Simulation summary

In experiments on HfO2 (monoclinic, P21/c) at ambient pressure, the highest zone-centre phonon is 774 cm⁻¹ (highest Raman-active mode, Raman spectroscopy). Within GGA-PBEsol, HfO₂ in No. 137 (external pressure of 8 GPa) (remark: without LO-TO splitting) is found to have an ω_max(Γ) of 698 cm^-1.